Calculations on the neutral indium vacancy (site 2 of 3) in In3Al5PAs7 (space group Pm, No. 6) (32-site supercell) with PBEsol (remark: doubtful) yield a net spin magnetic moment per cell of 0.213 μB and a highest spin moment of any atom of 0.041 μB.

With vdW-DF-C09, we obtain for Pd substituting for Cu in chalcopyrite CuAlSe2 (space group I-42d) (1 in 16) a net spin magnetic moment per cell of 0.998 μB and a highest spin moment of any atom of 0.433 μB.

With r2SCAN, we obtain for the neutral zinc vacancy (site 3 of 7) in Zn7S5Te2 (space group Cm, No. 8) (28-site supercell) (remark: doubtful: the moment doesn't fit the electron count, so bands are partly filled on this k-mesh) a net spin magnetic moment per cell of 1.238 μB and a highest spin moment of any atom of 0.312 μB.

Calculations on a selenium atom occupying an iron lattice site in LiLa2FeO6 (space group R-3, No. 148) (1/4 substitution) with r2SCAN (remark: not the ground state) yield a net spin magnetic moment per cell of 8 μB and a highest spin moment of any atom of 2.221 μB.

With r2SCAN, we obtain for a silicon atom occupying a germanium lattice site in Cr3GeC (space group Cmcm, No. 63) (1/6 substitution) (remark: doubtful) a net spin magnetic moment per cell of 20.64 μB.

Calculations on a neutral niobium-on-calcium antisite defect in Ca2CrNbO6 (space group P2_1/c, No. 14) (40-site supercell) with r2SCAN (remark: not the ground state) yield a net spin magnetic moment per cell of 13 μB and a highest spin moment of any atom of 2.519 μB.

Calculations on Au substituting for Si in B20 CoSi (space group P213) (1 in 16) with r2SCAN (remark: doubtful: the moment doesn't fit the electron count, so bands are partly filled on this k-mesh) yield a net spin magnetic moment per cell of 4.029 μB and a highest spin moment of any atom of 0.545 μB.

Calculations on a neutral P vacancy (site 2 of 2) in In2Ga2P3As (space group Amm2) (32-atom cell) with r²SCAN+D3(BJ)-ATM (remark: doubtful: the moment doesn't fit the electron count, so bands are partly filled on this k-mesh) yield a net spin magnetic moment per cell of 0.889 μB and a highest spin moment of any atom of 0.098 μB.